| Formula | Symmetry | Case | Theory | Calculated largest E<sub>g</sub> near the Fermi energy [eV] | Calculated energy gap between occupied and unoccupied states [eV] |
|---|---|---|---|---|---|
| BaSr2AlO4F | I4/mcm | - | r²SCAN | 5.181 | 5.181 |
| Tl2SeI4 | I4/mmm | neutral O interstitial, 28-atom cell | HSE12s | 1.754 | 1.754 |
| ordered Sc<sub>0.5</sub>In<sub>0.5</sub>N | C2/c | - | DD-r2SCANH | 2.971 | 2.971 |
| γ-lead tetragermanate | - | - | r²SCAN | 4.342 | 4.342 |